Calculations on NbTiSi2 (Immm) with r2SCAN yield a computed band gap Eg of 0.00 eV. Calculations on PbGeO2 (Cmc2_1) with LDA (remark: doubtful: it includes the strain energy of another functional's geometry) yield a ΔHf of -1.28 eV/atom. Calculations on Ta2ZrC3 (C2/m) (Immm order) with r2SCAN yield a D(E) averaged from about 0.4 eV below to about 0.4 eV above EF of 0.274 states/eV per atom. With MS2, we obtain for delta-VN (remark: doubtful) a D(E) averaged from about 0.2 eV below to about 0.2 eV above EF of 0.798 states/eV per atom. With optB88-vdW, we obtain for NbWS2Se2 (P3m1) (+1.5% biaxial strain in the (0001) plane) a D(E) averaged from about 0.2 eV below to about 0.2 eV above EF of 0.491 states/eV per atom. With PBE, we obtain for Cu2CoTi (Pmmm) a ΔHf of -0.02 eV/atom. Calculations on MoCrCN (Cm) with PBE yield a D(E) averaged from about 0.4 eV below to about 0.4 eV above EF of 0.640 states/eV per atom. With PBEsol, we obtain for PbRuO3 (Pm-3m) an atomic volume of 12.1 Å³ per atom.